Simulation summary

With DFT (PBE), we obtain for germanium on the gallium site in GaAs (1/16 substitution) (remark: doubtful) an energy of substitution of 1.22 eV.

Calculations on Fe substituting for Mo (next to 6 Se) in MoSSe (P-6m2) (1 in 8) with vdW-DF-cx (remark: doubtful: it includes the strain energy of another functional's geometry) yield an energy of substitution of 2.31 eV.

With r2SCAN meta-GGA, we obtain for lead on the gallium site in Ga4Sb3P (P-43m, No. 215) (1/16 substitution) an energy of substitution of 1.44 eV.

With DFT (PBEsol), we obtain for Ni substituting for Pd in FePdSi4 (R-3m) (1 in 4) an energy of substitution of -0.33 eV.

Calculations on sulfur on the selenium site (site 2 of 2) in AlSe (P-6m2, No. 187) (1/16 substitution) with MACE-MPA-0+D3(BJ) (machine-learned potential) yield an energy of substitution of -0.39 eV.

With DFT (PBEsol), we obtain for lanthanum on the barium site in Ba2TiNbO6 (P4/mmm, No. 123) (1/6 substitution) (remark: doubtful: it includes the strain energy of another functional's geometry) an energy of substitution of -0.16 eV.

Calculations on Fe substituting for Mo in 2H-MoSe2 (P63/mmc) (1 in 8) with SevenNet-0+D3(BJ) (machine-learned potential) yield an energy of substitution of 2.00 eV.

Calculations on arsenic on the phosphorus site (next to 4 In) in In4AlP5 (I-4, No. 82) (1/15 substitution) with WC (remark: doubtful: it includes the strain energy of another functional's geometry) yield an energy of substitution of 0.03 eV.

With MACE-MPA-0 (machine-learned potential), we obtain for lithium on the zinc site (site 2 of 2) in Zn2InAl3O8 (Cm, No. 8) (1/4 substitution) an energy of substitution of -0.02 eV.

Calculations on F substituting for O (next to 2 Ga) in InGaO3 (R32) (1 in 24) with PBE+D4 (remark: doubtful: it includes the strain energy of another functional's geometry) yield an energy of substitution of 0.15 eV.

With PET-OMat-S (machine-learned potential), we obtain for In substituting for Hf in HfTe2 (Fd-3m) (1 in 16) an energy of substitution of 2.12 eV.

Calculations on Ge substituting for Al (site 3 of 5) in GaAl5As4Sb2 (P1) (1 in 10) with SevenNet-0 (machine-learned potential) yield an energy of substitution of 1.03 eV.

With WC, we obtain for zinc on the lithium site (9-fold site) in Na3As-type Li3P ((0001)-oriented, in-plane biaxial strain of +2%, 1 of 54 sites doped) (remark: doubtful: it includes the strain energy of another functional's geometry) an energy of substitution of 0.98 eV.

With DFT (PBEsol), we obtain for silicon on the gallium site in InGa2Al3P6 (Cm, No. 8) (1/6 substitution) (remark: doubtful) an energy of substitution of 1.12 eV.

With PW91, we obtain for arsenic on the silicon site in LaCu2Si2 (I4/mmm, No. 139) (1/10 substitution) (remark: doubtful: it includes the strain energy of another functional's geometry) an energy of substitution of -0.31 eV.

Calculations on Ag substituting for Cu in Al2Cu (P-3m1) (1 in 9) with DFT (PBEsol) yield an energy of substitution of 0.23 eV.

Calculations on chromium on the tungsten site (next to 4 S and 2 Se) in W2S3Se (C2/m, No. 12) (1/8 substitution) with PBE+D3(BJ) (remark: doubtful) yield an energy of substitution of 0.50 eV.

Calculations on arsenic on the germanium site in GeSi3 (R3m, No. 160) (1/7 substitution) with PET-OMAD-S (machine-learned potential) yield an energy of substitution of 0.34 eV.

With DFT (PBEsol), we obtain for Co substituting for Ti in NiAs-type TiAs (P63/mmc) (under -0.8% of biaxial strain in the (0001) plane, 1 in 18) an energy of substitution of 2.06 eV.

With MACE-MPA-0+D3(BJ) (machine-learned potential), we obtain for tin on the bismuth site (site 3 of 5) in Bi5SbSe6 (P3m1, No. 156) (1/15 substitution) an energy of substitution of -0.06 eV.

With r²SCAN+rVV10, we obtain for manganese on the molybdenum site in WMoPt2 (Pmm2, No. 25) (1/8 substitution) (remark: doubtful: it includes the strain energy of another functional's geometry) an energy of substitution of -0.15 eV.

With r²SCAN+SOC, we obtain for ruthenium on the iridium site (next to 3 Ga and 6 Th) in ThIrGa (P31m, No. 157) (1/9 substitution) (remark: doubtful: it includes the strain energy of another functional's geometry) an energy of substitution of 0.98 eV.

With DFT (PBEsol), we obtain for magnesium on the silver site in CoAg (R-3m, No. 166) (1/16 substitution) an energy of substitution of -0.90 eV.

Calculations on B substituting for Si (next to 1 C) in Si7C (P-43m) (1 in 28) with PBE+D3(BJ) (remark: doubtful: it includes the strain energy of another functional's geometry) yield an energy of substitution of 0.75 eV.